Computed values

Within HSE06, the (100) face of orthorhombic Ca2CdAsBi (Cmc21) (film 4.5 angstroms in thickness) is found to have a calculated minimum direct band gap of 0.646 eV.